DFT results

| Compound | System | Functional | Remark | log10 k (k in s⁻¹) at 25 °C, starting from the adsorbed state | log10 k (k in s⁻¹) at 250 °C, starting from the adsorbed state | log10 k (k in s⁻¹) at 600 °C, starting from the adsorbed state |
|---|---|---|---|---|---|---|
| (2×1)-reconstructed Si(100) carrying one Cl on every dimer atom | etch step (*Si)SiCl3 + Cl(g) → *Si• + SiCl4(g) (Cl• breaking the last Si-Si back bond; once the site has reacted with 2 Cl2; Ge in place of one of the site's Si neighbours), 1.18 nm² cell | transition-state theory on r2SCAN+rVV10 | this method missed its lab check on barriers; a lower path may exist; includes the strain of a crowded layer; semilocal DFT tends to lower or remove radicals' barriers | 5.2 | 8.3 | 10.0 |